| compound | system | functional | remark | E_th (thermochemical, 0 K) [eV] |
|---|---|---|---|---|
| gas-phase electron–CHFClBr collision process yielding the CHFCl⁺ fragment ion, a neutral Br atom and 2 free electrons | - | r2SCAN-D4//ωB97X-D3(BJ) | - | 11.16 |
| gas-phase dissociative electron attachment e⁻ + SiMe(NC4H8) → SiMe⁻ + NC4H8 | ligand: pyrrolidino | r2SCAN-D4//ωB97X-D3(BJ) | not checked against measurements | 2.74 |
| gas-phase dissociative electron attachment e⁻ + Y(vinyl)Cl2 → YCl2⁻ + C2H3 | - | B2GP-PLYP-D3(BJ)//ωB97X-D3(BJ) | not checked against measurements | 1.94 |
| formation of the NH2⁺ fragment ion via e⁻ + Ga(NH2) → Ga + NH2⁺ + 2e⁻ in the gas phase | - | ωB97M-V//ωB97X-D3(BJ) | not checked against measurements | 14.77 |
| gas-phase dissociative ionization e⁻ + SiF4(thf) → SiF3(thf) + F⁺ + 2 e⁻ | thf: tetrahydrofuran | ωB97M-V//ωB97X-D3(BJ) | not checked against measurements | 24.33 |
| the gas-phase dissociative ionization e⁻ + NbEtCl4 → NbEtCl3⁺ + Cl + 2 e⁻ | - | ωB97M-V//ωB97X-D3(BJ) | not checked against measurements | 10.41 |
| gas-phase dissociative electron attachment e⁻ + LiCp → Li + Cp⁻ | - | r2SCAN-D4//ωB97X-D3(BJ) | not checked against measurements | 1.78 |
| the gas-phase ion-pair formation e⁻ + CH3CO → CMe⁺ + O⁻ + e⁻ | parent molecule: acetyl radical | B2GP-PLYP-D3(BJ)//ωB97X-D3(BJ) | not checked against measurements | 14.94 |
| the gas-phase dissociative ionization e⁻ + GeCl3(NSi2H6) → GeCl3 + NSi2H6⁺ (rearranged) + 2 e⁻ | - | B2GP-PLYP-D3(BJ)//ωB97X-D3(BJ) | not checked against measurements | 9.68 |
| AlCl2⁺ + NH3 + 2e⁻ channel in electron ionization of gas-phase AlCl2(NH3) | - | B2GP-PLYP-D3(BJ)//ωB97X-D3(BJ) | not checked against measurements | 8.96 |
| the gas-phase dissociative ionization e⁻ + FeCp(OH) → FeCp⁺ + OH + 2 e⁻ | - | r2SCAN-D4//ωB97X-D3(BJ) | not checked against measurements | 11.12 |
| electron-attachment-induced SiCl3 loss from gas-phase Co(SiCl3)(CO) giving Co(CO)⁻ | - | B2GP-PLYP-D3(BJ)//ωB97X-D3(BJ) | not checked against measurements | 2.42 |